Computed values

| Formula | Symmetry | System | Functional | Remark | Overall reaction energy per removed atom [eV] |
|---|---|---|---|---|---|
| β-ZrF4(-111) | - | reaction Zr* + 4 F* + 2 SiI4(g) → Zr vacancy + ZrF2I2(g) + 2 SiFI3(g) at a top Zr atom (originally bonded to 6 F), 1.80 nm² cell | HSE06-D3(BJ)//r2SCAN+rVV10 | r2SCAN+rVV10 missed its lab check on which materials etch | 2.12 |
| bulk CaF2 | Fm-3m | etch reaction CaF2(s) + 2 H2(g) → CaH2(g) + 2 HF(g) | ωB97M-V//r2SCAN+rVV10 | only r2SCAN+rVV10 has a lab check's verdict | 8.93 |
| bulk InF3 | R-3c | etch reaction InF3(s) + 2 CH3CN(g) → InF3(CH3CN)2(g) | HSE06-D3(BJ)//r2SCAN+rVV10 | only r2SCAN+rVV10 has a lab check's verdict | 1.61 |
| fluorinated bixbyite In2O3(111) with 3.4 F/nm² | - | reaction In* + 3 F* + 2 CH3COOH(g) → In vacancy + InF(CH3COO)2(g) + 2 HF(g) at a top In atom (originally bonded to 3 O and 3 F), 1.78 nm² cell | r2SCAN+rVV10 | this method missed its lab check on which materials etch | 5.44 |
| bulk AlF3 | R-3c | etch reaction AlF3(s) + 3 H2O(g) → Al(OH)3(g) + 3 HF(g) | rev-vdW-DF2//r2SCAN+rVV10 | only r2SCAN+rVV10 has a lab check's verdict | 4.24 |
| bulk HfF4 | C2/c | etch reaction HfF4(s) + 3 iPrOH(g) → HfF(OiPr)3(g) + 3 HF(g) | ωB97M-V//r2SCAN+rVV10 | only r2SCAN+rVV10 has a lab check's verdict | 3.89 |
| (101) facet of anatase TiO2, fluorinated with 10.3 F per nm² | - | reaction Ti* + 4 F* + 4 SiH4(g) → Ti vacancy + TiH4(g) + 4 SiH3F(g) at a top Ti atom (originally bonded to 4 O and 2 F), 1.16 nm² cell | HSE06-D3(BJ)//r2SCAN+rVV10 | r2SCAN+rVV10 missed its lab check on which materials etch | 8.08 |
| bulk CuCl2 | C2/m | etch reaction CuCl2(s) + PF3(g) → CuCl2(PF3)(g) | RPBE//r2SCAN+rVV10 | only r2SCAN+rVV10 has a lab check's verdict | 0.24 |
| LaCl3(10-10) | - | reaction La* + 3 Cl* + 2 H2O(g) → La vacancy + LaCl(OH)2(g) + 2 HCl(g) at a top La atom (originally bonded to 8 Cl), 1.96 nm² cell | ωB97M-V//r2SCAN+rVV10 | r2SCAN+rVV10 missed its lab check on which materials etch | 6.57 |
| YF3(010) surface with one added formula unit of YF3 | - | reaction Y* + 3 F* + 3 Al(CH3)3(g) → Y(CH3)3(g) + 3 AlF(CH3)2(g) at the added Y atom (originally bonded to 6 F), 1.66 nm² cell | HSE06-D3(BJ)//r2SCAN+rVV10 | r2SCAN+rVV10 missed its lab check on which materials etch | 5.18 |
| fluorinated monoclinic ZrO2(-111) surface at a F coverage of 18.0 nm⁻² | - | reaction Zr* + 4 F* + 4 Hhfac(g) → Zr vacancy + Zr(hfac)4(g) + 4 HF(g) at a top Zr atom (originally bonded to 6 F; already out on the surface, 6.4 Å from its lattice site), in a rebuilt form of the surface, 1.33 nm² cell | RPBE//r2SCAN+rVV10 | r2SCAN+rVV10 missed its lab check on which materials etch; the last uptake includes an O atom's return to its site; the surface has many rebuilt forms, and lower ones may exist; the surface is metastable, as it has a lower form | 2.30 |
| MgCl2(10-14) slab | - | reaction Mg* + 2 Cl* + Hdmae(g) → Mg vacancy + MgCl(dmae)(g) + HCl(g) (dmae = 2-dimethylaminoethoxide) at a top Mg atom (originally bonded to 5 Cl), 1.56 nm² cell | r2SCAN+rVV10 | this method missed its lab check on which materials etch | 3.35 |
| NiF2(110) slab | - | reaction Ni* + 2 F* + 2 H2(g) → Ni vacancy + NiH2(g) + 2 HF(g) at a top Ni atom (originally bonded to 5 F), 1.20 nm² cell | ωB97M-V//r2SCAN+rVV10 | r2SCAN+rVV10 missed its lab check on which materials etch; another spin state is close in energy | 7.36 |
| FeF3(01-12) (5-fold-coordinated site) | - | reaction Fe* + 3 F* + 2 SiCl4(g) → Fe vacancy + FeFCl2(g) + 2 SiFCl3(g) at a top Fe atom (originally bonded to 5 F), 1.33 nm² cell | rev-vdW-DF2//r2SCAN+rVV10 | r2SCAN+rVV10 missed its lab check on which materials etch | 2.24 |
| CrF3(s) | R-3c | etch reaction CrF3(s) + 3 Hacac(g) → Cr(acac)3(g) + 3 HF(g) | RPBE//r2SCAN+rVV10 | only r2SCAN+rVV10 has a lab check's verdict | 0.50 |
| SnO2(s) | P42/mnm | etch reaction SnO2(s) + 4 CF3COOH(g) → Sn(CF3COO)4(g) + 2 H2O(g) | r2SCAN+rVV10 | - | 0.53 |